1. PbGe3S2Se2 (Imm2): GLLB-SC computed smallest valence-to-conduction band gap at the same k-point 0.713 eV
2. HgZnSeTe (Pmm2): mBJ computed smallest valence-to-conduction band gap at the same k-point 0.726 eV